Within transition-state theory on optB88-vdW//r²SCAN+rVV10, the reaction MoCl5 → MoCl4* + Cl* at a full inhibitor layer of isopropanol (bound by iPrOH → C3H7O* + ½ H2; 5.0 per nm²) on clean (100) surface of TiN (1.78 nm² slab cell, gas phase at 10 Pa) (remark: not checked against measurements; a product has no bond to the surface, and might desorb; each molecule is taken to wait as the bound ion; from a constrained structure, not a true saddle; the adsorbed precursor is ionized, so this holds only at about one per cell; the product can fall back, so it assumes a further step that takes 1 s; with estimated vibrations) is found to have a log10 of the net rate per site in s⁻¹, ignoring competing reactions (250 °C) of -1.5, a log10 of the net rate per site in s⁻¹, ignoring competing reactions (400 °C) of -1.6 and a log10 of the net rate per site in s⁻¹, ignoring competing reactions (550 °C) of -3.2. Within transition-state theory on ωB97M-V//r²SCAN+rVV10, the reaction O-H* + Ir(MeCp)(chd) → O-Ir(MeCp)(chd·H)* (Ir(MeCp)(chd) = (1,3-cyclohexadiene)(methylcyclopentadienyl)iridium) at a full inhibitor layer of (dimethylamino)trimethylsilane (bound by SiMe3(NMe2) + H* → SiC3H9* + C2H7N; 2.8 per nm²) on amorphous SiO2 with 4.1 OH per 100 Å² of surface (1.45 nm² slab cell, gas phase at 10 Pa) (remark: not checked against measurements; from a constrained structure, not a true saddle; one patch of a glass that a learned potential made; the final products' energy is unknown; the slab has a lower form; with estimated vibrations) is found to have a log10 of the net rate per site in s⁻¹, ignoring competing reactions (150 °C) of -61.4, a log10 of the net rate per site in s⁻¹, ignoring competing reactions (250 °C) of -50.0 and a log10 of the net rate per site in s⁻¹, ignoring competing reactions (350 °C) of -42.2.